Formula; Case; Method; Remark; E_ads before reaction (negative = bound) [eV]; Final-state energy with the by-product desorbed, referenced to the isolated reactants (best site found) [eV]
α-cristobalite SiO2(101) with 4.9 single silanols per nm²; "reaction O-Zr(NMe2)3* + N2H4 → O-Zr(NMe2)2(NHNH2)* + HNMe2 (co-reactant's ligand exchange; following O-H* + Zr(NMe2)4 → O-Zr(NMe2)3* + HNMe2; the grafted Zr is bonded to one O and one OH of the surface), 1.63 nm² cell"; rev-vdW-DF2//r2SCAN+rVV10; "not checked against measurements; the starting surface has a lower form"; -0.86; -0.42